Simulation summary

a bilayer of SnSSe (S-Sn-Se from the bottom) in AbC BcA stacking (sites lettered from the bottom, anions in capitals) was studied in optB86b-vdW (remark: not checked against measurements), where its electrostatic potential difference (vacuum above minus vacuum below) equals 612.7 mV, its ω_shear (rigid layers) equals 14.0 cm^-1 and its ω_LBM (rigid layers) equals 28.3 cm^-1.

a bilayer of BiTeBr (Te-Bi-Br from the bottom) midway between AbC AbC and AbC BcA stacking (stacking sequence read from the bottom up, capital letters denote anions) was studied in optB86b-vdW (remark: not checked against measurements), where its electrostatic potential difference (vacuum above minus vacuum below) equals -1548.0 mV.

Within HSE06-D3(BJ) on r2SCAN+rVV10 geometries, an antiparallel bilayer of MgCl2 on ZrS2 with AbC CbA stacking (atomic planes listed from the bottom, A/B/C for anions, layers strained to share one in-plane unit cell) (remark: not checked against measurements) is found to have an electrostatic potential difference (vacuum above minus vacuum below) of 71.7 mV.

a bilayer of GaSe-type Ga2SSe (Se-Ga-Ga-S from the bottom) on HfS2 in AbC BccB stacking (sites lettered from the bottom, anions in capitals, strained to a common lattice) was studied in optB86b-vdW (remark: not checked against measurements), where its electrostatic potential difference (vacuum above minus vacuum below) equals -217.6 mV, its ω_shear (rigid layers) equals 11.8 cm^-1 and its ω_LBM (rigid layers) equals 29.0 cm^-1.

a bilayer of H-WSTe (Te-W-S from the bottom) on H-WSTe (S-W-Te from the bottom) in AbA BcB stacking (stacking sequence read from the bottom up, capital letters denote anions) was studied in HSE06-D3(BJ) on r2SCAN+rVV10 geometries (remark: not checked against measurements), where its electrostatic potential difference (vacuum above minus vacuum below) equals -16.8 mV.

a 5-layer stack of InSe in AbbA BccB CaaC BccB CaaC stacking (sites lettered from the bottom, anions in capitals) was studied in HSE06-D3(BJ) on r2SCAN+rVV10 geometries (remark: not checked against measurements), where its electrostatic potential difference (vacuum above minus vacuum below) equals 1.4 mV and its out-of-plane polarization P_2D (positive upward) equals 0.012 pC/m.

Within optB86b-vdW, HfSSe/HfSe2 heterobilayer (top/bottom) in AbC/CaB stacking, upper layer S-Hf-Se bottom to top (atomic planes listed from the bottom, A/B/C for anions, layers strained to share one in-plane unit cell) (remark: not checked against measurements) is found to have an electrostatic potential difference (vacuum above minus vacuum below) of -30.6 mV.

a bilayer of GaSe-type Ga2SSe (S-Ga-Ga-Se from the bottom) on H-MoTe2 in AbA CaaC stacking (atomic planes listed from the bottom, A/B/C for anions, layers strained to share one in-plane unit cell) was studied in HSE06-D3(BJ) on r2SCAN+rVV10 geometries (remark: not checked against measurements), where its electrostatic potential difference (vacuum above minus vacuum below) equals 269.8 mV.

Within rev-vdW-DF2, a bilayer of GaSe-type GaInTe2 (Te-Ga-In-Te from the bottom) on GaSe-type GaInTe2 (Te-In-Ga-Te from the bottom) in AbbA BccB stacking (stacking sequence read from the bottom up, capital letters denote anions) (remark: not checked against measurements) is found to have an electrostatic potential difference (vacuum above minus vacuum below) of -57.5 mV, an ω_shear (rigid layers) of 12.9 cm^-1, an ω_LBM (rigid layers) of 20.6 cm^-1 and an interlayer electrostatic potential difference (top minus bottom, averaged over each layer's atoms) of -59.3 mV.

SnSSe/SnS2 heterobilayer (top/bottom) in AbC/BaC stacking, upper layer Se-Sn-S bottom to top (atomic planes listed from the bottom, A/B/C for anions, layers strained to share one in-plane unit cell) was studied in rev-vdW-DF2 (remark: not checked against measurements), where its electrostatic potential difference (vacuum above minus vacuum below) equals -246.2 mV, its ω_shear (rigid layers) equals 18.6 cm^-1 and its ω_LBM (rigid layers) equals 31.5 cm^-1.

Within optB86b-vdW, a bilayer of GaSe-type GaInSe2 (Se-Ga-In-Se from the bottom) on SnSe2 in AbC AccA stacking (atomic planes listed from the bottom, A/B/C for anions, layers strained to share one in-plane unit cell) (remark: not checked against measurements) is found to have an electrostatic potential difference (vacuum above minus vacuum below) of -112.3 mV, an ω_shear (rigid layers) of 14.2 cm^-1 and an ω_LBM (rigid layers) of 25.9 cm^-1.

Within HSE06-D3(BJ) on r2SCAN+rVV10 geometries, SnSSe/ZrSe2 heterobilayer (top/bottom) in AbC/AcB stacking, upper layer Se-Sn-S bottom to top (atomic planes listed from the bottom, A/B/C for anions, layers strained to share one in-plane unit cell) (remark: not checked against measurements) is found to have an electrostatic potential difference (vacuum above minus vacuum below) of -266.1 mV.

a bilayer of GaSe-type GaInS2 (S-In-Ga-S from the bottom) on SnSe2 midway between AbC AbbA and AbC BccB stacking (atomic planes listed from the bottom, A/B/C for anions, layers strained to share one in-plane unit cell) was studied in optB86b-vdW (remark: not checked against measurements), where its electrostatic potential difference (vacuum above minus vacuum below) equals 277.7 mV.

a P-stacked heterobilayer of GaSe-structured InS over SnSe2 with the AbC AbbA stacking sequence (atomic planes listed from the bottom, A/B/C for anions, layers strained to share one in-plane unit cell) was studied in optB86b-vdW (remark: not checked against measurements), where its electrostatic potential difference (vacuum above minus vacuum below) equals 8.6 mV, its ω_shear (rigid layers) equals 16.1 cm^-1 and its ω_LBM (rigid layers) equals 25.8 cm^-1.

Within optB86b-vdW, a bilayer of boron phosphide on WSSe (Se-W-S from the bottom) in AbA Ac stacking (sites lettered from the bottom, anions in capitals, strained to a common lattice) (remark: not checked against measurements) is found to have an electrostatic potential difference (vacuum above minus vacuum below) of -622.2 mV.

Within HSE06-D3(BJ) on r2SCAN+rVV10 geometries, a bilayer of GaSe-type In2SeTe (Se-In-In-Te from the bottom) in AbbA CaaC stacking (stacking sequence read from the bottom up, capital letters denote anions) (remark: not checked against measurements) is found to have an electrostatic potential difference (vacuum above minus vacuum below) of 508.7 mV.